Simulation summary

PET-MAD-S 1.6 (machine-learned potential) predicts that HfZrO4 [I41/a] (+1.6% uniaxial strain along [001], other dimensions held) has a strain energy of 2.742 meV/atom and an applied uniaxial stress (σ > 0 for tension) of 4.647 GPa. DFT-r2SCAN gives HgCdSe2 [#115] (under biaxial strain of -0.5% in the (001) plane) a strain energy of 0.219 meV/atom and a mean in-plane stress σ_∥ (positive = tensile) of -0.203 GPa. DFT-PBEsol predicts that zinc blende SiGe [#216] (under biaxial strain of +1.5% in the (001) plane) has a strain energy of 4.349 meV/atom and a mean in-plane stress σ_∥ (positive = tensile) of 2.124 GPa. GFN1-xTB (tight binding) gives V2Ti3CN4 [#166] ([11-20] axis strained uniaxially by +2.4%) a strain energy of 4.545 meV/atom and an applied uniaxial stress (σ > 0 for tension) of 6.659 GPa. DFT (LDA) predicts that Al2GaInO6 [#146] (under biaxial strain of -2.4% in the (0001) plane) has a strain energy of 18.77 meV/atom and a mean in-plane stress σ_∥ (positive = tensile) of -13.31 GPa. DFT-PBEsol gives PtK2H4 [#139] (under uniaxial strain of -2.4% in the [100] direction, other dimensions fixed) a strain energy of 1.105 meV/atom and an applied uniaxial stress (σ > 0 for tension) of -0.657 GPa. PET-OMat-S+D3(BJ) (machine-learned potential) gives HfZr2S5Se [P3m1] (+6.75% shear strain between [1-100] and [11-20]) a strain energy of 16.12 meV/atom and a shear stress of 3.528 GPa. DFT-PBE gives ZnCdTe2 [#31] ((001)-plane biaxial strain: +2%, cell clamped out of plane) a strain energy of 6.563 meV/atom and a mean in-plane stress σ_∥ (positive = tensile) of 1.679 GPa.